Calculated properties

| crystal | lab value | theory | DOS within ~0.2 eV of EF [states/eV per atom] | average Fermi velocity [10⁵ m/s] | G_VRH [GPa] | E_VRH [GPa] | elastic stiffness coefficient c11 [GPa] | elastic stiffness coefficient c12 [GPa] |
|---|---|---|---|---|---|---|---|---|
| face-centered cubic Pd | shear modulus = 43 GPa (polycrystal), Young's modulus = 113 GPa (polycrystal, 291 K, cast, static or longitudinal vibrations), C11 = 227.1 GPa (cubic, single crystal), C12 = 176.1 GPa (0 K, adiabatic) | r2SCAN | 2.063 | 2.883 | 42.71 | 119.0 | 214.9 | 169.2 |